At the DD-PBE0 level, oxygen interstitial in melt-quenched amorphous InGaZnO₄ (270 K/ps) (site whose relaxed geometry at charge 0 is a peroxide anion, cation neighbors Zn at 1.91 and 1.98 Å for one O, Ga at 1.91 Å and Zn at 2.16 Å for its partner) (remark: a learned potential made the glass; not checked against measurements, and a related check on crystals missed; a single hole may be bound too weakly; one site in one model) shows an effective electron correlation energy (U) of -0.81 eV.
At the r2SCAN level, interstitial O₂ in amorphous In-Zn-O (In:Zn = 1:5) (at a site beside a void where it rests at charge 0 as a triplet O2 molecule, with O bonded to Zn at 2.35 Å, Zn at 2.46 Å, and O bonded to Zn at 2.43 Å) (remark: a learned potential made the glass; not checked against measurements, and a related check on crystals missed; one site in one model) shows an effective electron correlation energy (U) of 0.18 eV.
According to HISS, interstitial H near the interface of amorphous HfO2 on amorphous SiO2 (0.7 Å into the amorphous SiO2 from interface 2, bonded to 1 O at charge +1, bonded to 1 Hf at charge -1) (remark: one site in one model; the H stays a proton, with its electrons on the stack's own atoms; its depth differs with its charge; the same calculation in HSE06 missed its lab check) has an effective Hubbard correlation energy U of the defect at charge 0 of -3.19 eV.
At the HISS level, a vacant O site near the amorphous HfO₂/monolayer WSe₂ interface (within a-HfO₂, 3.5 Å beyond interface 2, first shell of 4 Hf) (remark: one site in one model; not converged with the cell's size; a lower structure may be missing; the same calculation in HSE06 missed its lab check) shows an effective Hubbard correlation energy U of the defect at charge +1 of -0.75 eV.
At the HSE06 level, missing N atom near the interface of a Si₃N₄ film on Si(001) (within a-Si₃N₄, 4.3 Å beyond interface 2, first shell of 3 Si) (remark: one site in one model; this method missed its lab check) shows an effective Hubbard correlation energy U of the defect at charge 0 of 0.82 eV.
According to HISS, substitutional N at the O site in a-InGaZnO with In:Ga:Zn = 1:3:2 (first shell of the O site before the defect is introduced: Ga at 1.84 Å, Zn at 1.89 Å, In at 2.16 Å) (remark: a learned potential made the glass; not checked against measurements, and a related check on crystals missed; a single hole may be bound too weakly; one site in one model; may include the glass's own relaxation) has an effective electron correlation energy (U) of 1.22 eV.
According to HSE06 (relaxed in HSE06), O interstitial in 4:1:1 (In:Ga:Zn) amorphous In-Ga-Zn oxide (averaged over sites) (remark: a learned potential made the glass; not checked against measurements, and a related check on crystals missed) has an effective electron correlation energy (U) of -0.70 eV.
At the HISS level, a Ga vacancy near the interface of Al2O3 on GaN(0001) (3.4 Å into the GaN from interface 1 (Ga-face (0001) GaN against Al₂O₃), site bonded to 4 N) (remark: one site in one model; the same calculation in HSE06 missed its lab check) shows an effective Hubbard correlation energy U of the defect at charge -1 of 0.25 eV.
At the DD-PBE0 level, interstitial O in amorphous In-Ga oxide (In:Ga = 1:2) (at a site where it rests at charge 0 as a peroxide ion, with O bonded to Ga at 1.90 Å, Ga at 1.97 Å, and O bonded to In at 2.15 Å, In at 2.26 Å) (remark: a learned potential made the glass; not checked against measurements, and a related check on crystals missed; a single hole may be bound too weakly; one site in one model) shows an effective electron correlation energy (U) of -0.78 eV.
At the HSE06 level, interstitial O in amorphous Ga2O3 (at a site where it rests at charge 0 as a peroxide ion, with O bonded to Ga at 1.88 Å, Ga at 2.15 Å, and O bonded to Ga at 1.98 Å, Ga at 2.08 Å) (remark: a learned potential made the glass; not checked against measurements, and a related check on crystals missed; a single hole may be bound too weakly; one site in one model) shows an effective electron correlation energy (U) of -0.63 eV.
At the r2SCAN level, a V_O defect in the vicinity of the interface between HfO₂/SiO₂ and Si₀.₇₅Ge₀.₂₅(001) coherently strained to Si (0.1 Å into the amorphous SiO2 from interface 1, the upper (001) face of Si0.75Ge0.25 against SiO2, at a site bonded to 2 Si) (remark: one site in one model; the same calculation in HSE06 missed its lab check) shows an effective Hubbard correlation energy U of the defect at charge -1 of -1.48 eV.
At the HISS level, interstitial O in amorphous In-Ga-Zn oxide (In:Ga:Zn = 1:4:1) (at a site where it rests at charge 0 as a peroxide ion, with O bonded to Ga at 1.92 Å, Ga at 1.95 Å, and O bonded to Zn at 2.07 Å, In at 2.25 Å) (remark: a learned potential made the glass; not checked against measurements, and a related check on crystals missed; a single hole may be bound too weakly; one site in one model) shows an effective electron correlation energy (U) of -0.24 eV.